r2SCAN run on RhCu4 (I4/m), neutral Rh vacancy, 30-atom cell, Rh-rich finished: E_f = 0.82 eV
PET-MAD-S 1.6 (machine-learned potential) run on Ag6BiSbS4Se4 (No. 1) finished: VRH shear modulus G = 9.07 GPa, Hill Young's modulus EH = 24.39 GPa, maximum phonon frequency at Γ (simulation cell) = 332.5 cm^-1, energy relative to the composition-weighted average of Ag3SbS2Se2 and Ag3BiS2Se2 in their C2 forms = 0.265 meV per atom, Poisson's ratio from the Hill-averaged bulk and shear moduli = 0.344, polycrystalline longitudinal elastic wave velocity vl = 2.575 km/s
PBEsol+SOC run on YCo2P2 (No. 129) finished: near-Fermi-level density of states (DOS, window half-width ≈ 0.2 eV) = 0.547 states/eV per atom, maximum site-projected spin moment = 0.513 Bohr magnetons, largest magnitude of the atomic orbital moment μL = 0.025 Bohr magnetons
PBEsol run on Ti3AsSe3 (No. 176), (0001) face, film 3.5 angstroms in thickness finished: ionization energy = 5.11 eV
r2SCAN run on K2Pd3Se4 (No. 69), (110) face, film 8.2 angstroms in thickness finished: work function = 4.70 eV
rVV10 run on Hf3SnSe6Te2 (No. 8), isolated sheet, 1-layer-thick film finished: cleavage energy Ecl = 0.37 J/m^2
HISS run on rock-salt ScSe, (110) face, film 15.3 angstroms in thickness finished: calculated VBM–CBM gap = 0.00 eV
rVV10 run on NiCl2 (No. 186), isolated sheet, 1-layer-thick film (remark: doubtful) finished: electron band mass = 1.34 m0
LDA run on In3AlAsSb3 (P3m1) finished: near-Fermi-level density of states (DOS, window half-width ≈ 0.4 eV) = 0.068 states/eV per atom
PET-MAD-S 1.6 (machine-learned potential) run on Pd3PtSn8 (Pm-3m) finished: mean atomic volume = 22.9 Å3/atom
r2SCAN run on NbMoWSe6 (No. 8) (remark: doubtful: it includes the strain energy of another functional's geometry) finished: formation energy from the elements = -0.77 eV atom⁻¹
HISS run on Pb7S3Se4 (No. 8), neutral interstitial Pb (Pb_i), 42 atoms per supercell finished: calculated maximum gap around the Fermi energy = 0.403 eV, calculated gap between the highest occupied and lowest unoccupied levels = 0.206 eV
HSE06 run on RbHgBr3 (No. 12) finished: calculated VBM–CBM gap = 3.46 eV
PBEsol run on Cs2UO4 (No. 139), substitutional vanadium on the U site, 1 out of 5 finished: lattice parameter a = 4.483 angstrom, c-axis length = 14.38 angstrom, average of the 2 shortest interatomic distances from the doping site = 1.688 angstrom, atomic volume change ΔΩ/Ω0 = 1.985 %
HSE06 run on VTiCN (R3m), O substituting for N (next to 6 Ti), 1 in 8 finished: near-Fermi-level density of states (DOS, window half-width ≈ 0.4 eV) = 0.325 states/eV per atom
r2SCAN run on Cs2PbCrCl6 (No. 87), substitutional Bi on the Pb site (Bi_Pb), 1 out of 4 (remark: doubtful: it includes the strain energy of another functional's geometry) finished: substitution energy = 1.44 eV
r2SCAN run on SbTeSe (No. 12) finished: lattice parameter a = 14.46 angstrom, unit-cell parameter b = 4.223 angstrom, c-axis length = 6.897 angstrom
PBEsol run on MgPt2Ga (No. 139), substitutional Cd on the Mg site (Cd_Mg), 1 out of 8 finished: substitution energy = 1.39 eV
PBEsol run on EuBi2O4Br (No. 123), neutral antisite Eu on the Bi sublattice (Eu_Bi), 32-atom supercell, referenced to the pure elements finished: E_f = -3.87 eV
r2SCAN run on LuScTl2Se4 (No. 10) finished: mean atomic volume = 27.1 Å3/atom
PBEsol run on LaNi2SbN (No. 63) finished: mean atomic volume = 15.9 Å3/atom
r2SCAN run on Al5As2Sb3 (Cm) finished: calculated VBM–CBM gap = 1.40 eV
PBEsol run on NbTe4 (C2/c), Sn substituting for Nb, 1 in 6 finished: lattice parameter a = 9.263 angstrom, unit-cell parameter b = 9.161 angstrom, c-axis length = 6.946 angstrom, average of the 8 shortest interatomic distances from the doping site = 3.136 angstrom, atomic volume change ΔΩ/Ω0 = 2.553 %
r2SCAN run on Sc2AsSe (No. 123), neutral missing Se atom (V_Se), 32 atoms per supercell finished: average outward displacement of the defect's nearest neighbors = 0.024 angstrom, max. displacement of host atoms = 0.032 angstrom